{"formula": "C5H3Br2N", "sg": "Pnma, #62", "xc": "r2SCAN+rVV10", "avg. Bader vol. (C) [Å3]": 9.8, "avg. Bader vol. (H) [Å3]": 5.8, "avg. Bader vol. (N) [Å3]": 14.6, "avg. Bader vol. (Br) [Å3]": 35.9}
{"formula": "YRhCuSi2", "sg": "I-4m2, #119", "xc": "r2SCAN meta-GGA", "avg. Bader vol. (Y) [Å3]": 14.7, "avg. Bader vol. (Rh) [Å3]": 19.8, "avg. Bader vol. (Cu) [Å3]": 13.5, "avg. Bader vol. (Si) [Å3]": 16.0}